Calculated properties

Q: What does HSE06 give for an O vacancy near the interface in HfO2/SiO2/Si(001) (Hf-coordinated site (CN = 3) in a-HfO2, d = 1.6 Å from interface 2, the first SiO2/HfO2 junction) (remark: one site in one model; one charge is only metastable; the glass itself may hold the carrier; the defect moves or rebonds away from this site; a lower structure may be missing; this method missed its lab check)?
A: The transition level above valence band of Si (+2/+1) is 1.59 eV, the transition level below conduction band of Si (+2/+1) is -0.46 eV, the transition level above valence band of amorphous SiO2 (+2/+1) is 5.09 eV, the transition level below conduction band of amorphous SiO2 (+2/+1) is 2.38 eV, the transition level above valence band of amorphous HfO2 (+2/+1) is 4.78 eV and the transition level below conduction band of amorphous HfO2 (+2/+1) is 0.77 eV.

Q: What does TASK give for interstitial H near the interface of SiO2 on Si(001) under 1.5% biaxial compression (5.7 Å from interface 1 in a-SiO2, bonded to 1 O for q = +1 and to 1 Si for q = -1) (remark: one site in one model; one charge is only metastable; the same calculation in HSE06 missed its lab check)?
A: The transition level above valence band of Si (+1/0) is 1.16 eV and the transition level above valence band of Si (0/-1) is -0.10 eV.

Task: estimate the TASK result for a near-interface Si dangling bond with three Si back-bonds at Al2O3/Si(001) (distance from interface 2 0.6 Å, within Si, underside (001) face adjoining Al2O3) (remark: one site in one model; one charge is only metastable; the same calculation in HSE06 failed its lab check).
Answer: transition level above valence band of Si (+1/0) -0.40 eV

Task: estimate the r2SCAN result for interstitial H near the interface of Si4O5N2 on Si(001) (0.9 Å into the Si from interface 1, bonded to 1 N at charge +1, bonded to 1 Si at charge -1) (remark: one site in one model; one charge is only metastable; a lower state of another sort isn't counted; its depth differs with its charge; the same calculation in HSE06 missed its lab check).
Answer: transition level above valence band of Si (+1/0) 1.31 eV

Task: estimate the HISS result for substitutional B on a threefold-coordinated Si site with three Si neighbors near the HfO2/Si(001) interface (0.6 Å into the silicon from its upper (001) interface with HfO2 (interface 1)) (remark: one site in one model; one charge is only metastable; the same calculation in HSE06 missed its lab check).
Answer: transition level above valence band of Si (-1/-2) 2.04 eV

Task: estimate the TASK result for interstitial hydrogen near the interfaces of a Hf0.5Zr0.5O2/SiO2 bilayer dielectric on Si(001) (4.8 Å into the amorphous Hf0.5Zr0.5O2 from interface 2, the first interface of SiO2 with Hf0.5Zr0.5O2, bonded to 1 O at charge +1, bonded to 1 Hf + 2 Zr at charge -1) (remark: one site in one model; one charge is only metastable; the same calculation in HSE06 missed its lab check).
Answer: transition level above valence band of Si (+1/-1) -0.12 eV

Q: What does TASK give for an interstitial H atom near the interface of a Si3N4 layer on Si(001) (Δz = 7.2 Å into Si from interface 1, 2 Si bonded in the +1 state, 1 Si in the -1 state) (remark: one site in one model; the same calculation in HSE06 missed its lab check)?
A: The transition level above valence band of Si (+1/-1) is 0.62 eV.